Computed values

[r2SCAN ΔSCF on r2SCAN+rVV10 geometries] anatase TiO2(001) hydroxylated to 4.7 terminal OH groups/nm², surface Ti atom (bonded to 5 O, and to N of the adsorbate; 1.6 Å below the adsorbate-free surface's top heavy atom) beside intact adsorbed aniline, surface concentration Γ = 0.78 nm⁻² (remark: the real surface's full reconstruction is left out; less sure, as electrons probably drifted into a level that the hole pulls down; less sure for a transition metal in a compound): binding energy offset of the titanium 2p3/2 photoemission peak from the substrate's own peak = -0.25 eV, Ti 2p3/2 final-state shift vs. the substrate line = -0.01 eV